## Ir3Se2Te4(1 1 0) (space group C2/m), 15.4 Å slab
DFT-LDA results
electron work function: 5.1 eV

## ZnNiBaAs2(1 0 0) (space group I-4m2), 8.2 Å slab
vdW-DF results
electron work function: 3.7 eV

## MoHfTi2C4(0 1 0) (space group C2/m), 4.6 Å slab
HSE results
electron work function: 4.0 eV

## V2Ta3C5, (100) surface slab, thickness ≈ 9 Å, indexed as {211} in the underlying cubic cell, Hf substituted for the outermost Ta
r²SCAN results
electron work function: 3.6 eV

## AlZnNi4Hf2(10-10) (space group P-3m1), 10.5 Å slab
GGA-PBEsol results
electron work function: 3.9 eV

## indium sesquitelluride, Sn dopant on an In site (Sn(In)) (site 1 of 2) in a sheet, site fraction 1/14
TASK results
electron work function: 5.0 eV

## Sn2GaMgBa(1 0 0) (space group I-4m2), 9.4 Å slab
MS0 results
electron work function: 3.2 eV

## V3NbTe8 (space group R-3m), two-dimensional crystal, 1-layer slab
rVV10 results
remark: doubtful: the cells may differ in a second way, such as a distortion that only some of them made, so their differences needn't come from the stated change
electron work function: 4.8 eV